{"formula": "bare W(110) surface", "case": "reaction MoO2Cl2 → MoOCl2* + O* at a full inhibitor layer of acetic acid (bound by AcOH → C2H3O2* + ½ H2; 7.4 per nm²), 10 Pa gas pressure, 1.48 nm² cell", "xc": "transition-state theory on optB88-vdW//r2SCAN+rVV10", "remark": "not checked against measurements; from a constrained structure, not a true saddle; the adsorbed precursor is ionized, so this holds only at about one per cell; the inhibitors move aside, over an unknown barrier; the product can fall back, so it assumes a further step that takes 1 s; the top may be a constrained point on the way into the layer; with estimated vibrations", "base-10 logarithm of the per-site net rate in s⁻¹ at 250 °C, assuming no competing reactions": -21.7, "base-10 logarithm of the per-site net rate in s⁻¹ at 400 °C, assuming no competing reactions": -20.0, "base-10 logarithm of the per-site net rate in s⁻¹ at 550 °C, assuming no competing reactions": -18.9}
{"formula": "bare Ru(0001)", "case": "reaction [C2H3O2]* + HfI4 → I* + [C2H3O2]HfI3* at a full inhibitor layer of acetic acid (bound by AcOH → C2H3O2* + ½ H2; 7.6 per nm²), 1.57 nm² cell, gas at 10 Pa", "xc": "transition-state theory on r2SCAN+rVV10", "remark": "not checked against measurements; a chelated product may be lower; a product has no bond to the surface, and might desorb; with estimated vibrations", "base-10 logarithm of the per-site net rate in s⁻¹ at 150 °C, assuming no competing reactions": -17.4, "base-10 logarithm of the per-site net rate in s⁻¹ at 250 °C, assuming no competing reactions": -14.3, "base-10 logarithm of the per-site net rate in s⁻¹ at 350 °C, assuming no competing reactions": -12.2}
{"formula": "amorphous Si3N4 with 4.3 NH2 and 4.3 NH per nm²", "case": "reaction N-H* + Ru(EtCp)2 → N-Ru(EtCp)* + EtCpH (Ru(EtCp)2 = bis(ethylcyclopentadienyl)ruthenium) at a full inhibitor layer of butanal (bound by butanal → C4H8O*; 0.9 per nm²), 1.16 nm² cell, gas at 10 Pa", "xc": "transition-state theory on rev-vdW-DF2//r2SCAN+rVV10", "remark": "not checked against measurements; its edge-sharing tetrahedra may be unusually reactive; one patch of a glass that a learned potential made; the slab has a lower form; with estimated vibrations", "base-10 logarithm of the per-site net rate in s⁻¹ at 150 °C, assuming no competing reactions": -19.0, "base-10 logarithm of the per-site net rate in s⁻¹ at 250 °C, assuming no competing reactions": -15.6, "base-10 logarithm of the per-site net rate in s⁻¹ at 350 °C, assuming no competing reactions": -13.3}
{"formula": "bare Cu(111)", "case": "reaction HfCp(NMe2)3 → C11H22HfN3* + H* (by C-H scission; HfCp(NMe2)3 = (cyclopentadienyl)tris(dimethylamido)hafnium) at a full inhibitor layer of 1,3-dimethylimidazol-2-ylidene (bound by IMe → C5H7N2* + ½ H2; 3.4 per nm²), less one molecule per cell,, 1.48 nm² cell, gas at 10 Pa", "xc": "transition-state theory on optB88-vdW//r2SCAN+rVV10", "remark": "not checked against measurements; a higher saddle may lie on the way; a product has no bond to the surface, and might desorb; an unconfirmed saddle; assumes that the H is carried off; the inhibitors move aside, over an unknown barrier; with estimated vibrations", "base-10 logarithm of the per-site net rate in s⁻¹ at 150 °C, assuming no competing reactions": -10.4, "base-10 logarithm of the per-site net rate in s⁻¹ at 250 °C, assuming no competing reactions": -8.9, "base-10 logarithm of the per-site net rate in s⁻¹ at 350 °C, assuming no competing reactions": -7.8}
{"formula": "methyl-functionalized amorphous SiO2 (model of SiOCH) with 2.8 Si-CH3/nm² and 1.4 OH/nm²", "case": "reaction O-H* + RuCp2 → O-Ru(C5H5)* + CpH (RuCp2 = bis(cyclopentadienyl)ruthenium) at a full inhibitor layer of acetic acid (bound by AcOH + OH* → C2H3O2* + H2O; 0.7 per nm²), 10 Pa gas pressure, 1.45 nm² cell", "xc": "transition-state theory on r2SCAN+rVV10", "remark": "not checked against measurements; one patch of a glass that a learned potential made; the slab may have a lower form; with estimated vibrations", "base-10 logarithm of the per-site net rate in s⁻¹ at 150 °C, assuming no competing reactions": -26.1, "base-10 logarithm of the per-site net rate in s⁻¹ at 250 °C, assuming no competing reactions": -20.3, "base-10 logarithm of the per-site net rate in s⁻¹ at 350 °C, assuming no competing reactions": -16.4}
{"formula": "a-Al2O3 slab with 7.2 surface OH per nm²", "case": "reaction [C2H3O2]* + AlMe2(OiPr) → Me* + [C2H3O2]AlMe(OiPr)* (AlMe2(OiPr) = isopropoxodimethylaluminium) at a full inhibitor layer of acetic acid (bound by AcOH + OH* → C2H3O2* + H2O; 5.4 per nm²), less one molecule per cell,, 10 Pa gas pressure, 1.11 nm² cell", "xc": "transition-state theory on HSE06-D3(BJ)//r2SCAN+rVV10", "remark": "not checked against measurements; an unconfirmed saddle; one patch of a glass that a learned potential made; the product can fall back, so it assumes a further step that takes 1 s; the reference layer relaxed to a lower form; the slab has a lower form; with estimated vibrations", "base-10 logarithm of the per-site net rate in s⁻¹ at 150 °C, assuming no competing reactions": -14.9, "base-10 logarithm of the per-site net rate in s⁻¹ at 250 °C, assuming no competing reactions": -14.0, "base-10 logarithm of the per-site net rate in s⁻¹ at 350 °C, assuming no competing reactions": -14.5}
{"formula": "a-HfO2 slab with 6.7 surface OH per nm²", "case": "reaction O-H* + Ru(tmm)(CO)3 → O-Ru(CO)3(tmm·H)* (Ru(tmm)(CO)3 = tricarbonyl(trimethylenemethane)ruthenium) at a full inhibitor layer of trimethoxy(propyl)silane (bound by Si(nPr)(OMe)3 + H* → SiC5H13O2* + CH4O; 2.5 per nm²), less one molecule per cell,, 10 Pa gas pressure, 1.19 nm² cell", "xc": "transition-state theory on HSE06-D3(BJ)//r2SCAN+rVV10", "remark": "not checked against measurements; one patch of a glass that a learned potential made; other bonds change too; with estimated vibrations", "base-10 logarithm of the per-site net rate in s⁻¹ at 150 °C, assuming no competing reactions": -13.1, "base-10 logarithm of the per-site net rate in s⁻¹ at 250 °C, assuming no competing reactions": -10.9, "base-10 logarithm of the per-site net rate in s⁻¹ at 350 °C, assuming no competing reactions": -9.4}
{"formula": "bare Mo(110) surface", "case": "reaction Mo(cht)(CO)3 → Mo(cht)(CO)2* + CO* (Mo(cht)(CO)3 = tricarbonyl(cycloheptatriene)molybdenum), 10 Pa gas pressure, 1.12 nm² cell", "xc": "transition-state theory on rev-vdW-DF2//r2SCAN+rVV10", "remark": "this method missed its lab check on sticking probabilities; a higher saddle may lie on the way; the adsorbed molecule has a nearly broken bond; the product can fall back, so it assumes a further step that takes 1 s", "base-10 logarithm of the per-site net rate in s⁻¹ at 150 °C, assuming no competing reactions": 1.5, "base-10 logarithm of the per-site net rate in s⁻¹ at 250 °C, assuming no competing reactions": 1.2, "base-10 logarithm of the per-site net rate in s⁻¹ at 350 °C, assuming no competing reactions": 1.0, "base-10 logarithm of the per-site net rate in s⁻¹ at 450 °C, assuming no competing reactions": 0.9}
{"formula": "clean TiN(100) surface", "case": "reaction Ru(tmm)(CO)3 → Ru(tmm)(CO)2* + CO* (Ru(tmm)(CO)3 = tricarbonyl(trimethylenemethane)ruthenium) at a full inhibitor layer of pyrrole (bound by pyrrole → C4H4N* + ½ H2; 3.9 per nm²), 10 Pa gas pressure, 1.78 nm² cell", "xc": "transition-state theory on optB88-vdW//r2SCAN+rVV10", "remark": "not checked against measurements; from a constrained structure, not a true saddle; the inhibitors move aside, over an unknown barrier; the product can fall back, so it assumes a further step that takes 1 s; with estimated vibrations", "base-10 logarithm of the per-site net rate in s⁻¹ at 150 °C, assuming no competing reactions": -18.4, "base-10 logarithm of the per-site net rate in s⁻¹ at 250 °C, assuming no competing reactions": -17.5, "base-10 logarithm of the per-site net rate in s⁻¹ at 350 °C, assuming no competing reactions": -16.8}
{"formula": "a-TiO2 slab with 4.1 surface OH per nm²", "case": "reaction SiMe2(NMe2)2 → SiMe2(NMe2)* + NMe2* (SiMe2(NMe2)2 = bis(dimethylamino)dimethylsilane), 10 Pa gas pressure, 1.46 nm² cell", "xc": "transition-state theory on ωB97M-V//r2SCAN+rVV10", "remark": "r2SCAN+rVV10 missed its lab check on sticking probabilities; a lower path may exist; one patch of a glass that a learned potential made; the product can fall back, so it assumes a further step that takes 1 s; with estimated vibrations", "base-10 logarithm of the per-site net rate in s⁻¹ at 150 °C, assuming no competing reactions": -3.5, "base-10 logarithm of the per-site net rate in s⁻¹ at 250 °C, assuming no competing reactions": -6.1, "base-10 logarithm of the per-site net rate in s⁻¹ at 350 °C, assuming no competing reactions": -8.0, "base-10 logarithm of the per-site net rate in s⁻¹ at 450 °C, assuming no competing reactions": -9.5}